Calculated properties

HfZrS4, sheet / PBE / IP: 6.35 eV
In2PAs(110) slab (I-42d, tetragonal), 8.4 Å slab / HSE06@PBE / IP: 5.39 eV
Sn2PtS3Se3 (Cm, monoclinic), isolated sheet, thickness of 2 layers / r²SCAN (remark: doubtful) / IP: 5.89 eV
rock-salt ScN (Fm-3m), (110) surface, 6.4 Å film / PBEsol / IP: 3.56 eV
Ge2BiSbTe5(010) slab (Cm, monoclinic), 6.1 Å slab / PBEsol / IP: 4.47 eV
cubic BaCl2(110) slab (Fm-3m, cubic), 7.7 Å slab / HSEsol / IP: 6.93 eV
Sc3Al2N5(100) slab (C2/m, monoclinic), 13.2 Å slab / PBE / IP: 3.73 eV
As4SeS5, isolated sheet / revTPSS / IP: 5.68 eV